Calculations on the loss of H⁺ from C2H3N3 to give C2H2N3⁻ in water (ligand, in any protonation state: 1,2,3-triazole) with ωB97M-V/SMD//B3LYP-D4 with no outer waters and a literature proton hydration energy (remark: this method missed its lab check; the method's mean absolute error on like measurements is 3.0 log units) yield an acid ionization constant (pK_a) at 25 °C of 11.6 and a standard molar Gibbs energy of reaction at 25 °C of 66.4 kJ/mol.

With RPBE, we obtain for the O-intercalated hcp Ru(0001) / hcp Ru(0001) junction at 28.1 O atoms per nm² (stacking from bottom to top, close-packed rows parallel) (remark: the same calculation in r2SCAN missed its lab check; an idealized interface; a small or negative work is unsure; a lower structure may exist) a work of separation at the weakest cut of -0.09 J/m².

Calculations on a pair made of Mg replacing Si and F replacing O in quartz (SiO2) (P3_221, #154) (charge 0, spin 1/2, about C1 symmetry, nucleus: O with 1 Si at 1.67 Å and 1 Mg at 1.99 Å, with the most spin) with DFT-HSE06 (remark: HSE06, which gave the structure, may spread the hole too far) yield an isotropic ¹⁷O HFCC of -42.8 MHz, an A_dip(¹⁷O) (A∥ = A_iso + 2A_dip) of -127 MHz, a ¹⁷O quadrupolar coupling constant CQ of -14.3 MHz, an asymmetry parameter η of 0.46, an integrated spin magnetization in the atom's Voronoi volume of 0.852 electrons and a s-orbital spin population in the atom's PAW sphere of 0.012 electrons.

Calculations on free-standing pristine h-BN monolayer with one Re adatom (adsorbed state, relaxed) with r2SCAN+rVV10 yield a Re Bader charge of 0.03 e, a Hirshfeld-partitioned spin magnetization on Re of 4.93 μ_B, a net spin magnetization of 5 μ_B, a distance of closest approach between Re and N atoms of 3.18 Å and a distance of closest approach between Re and B atoms of 3.49 Å.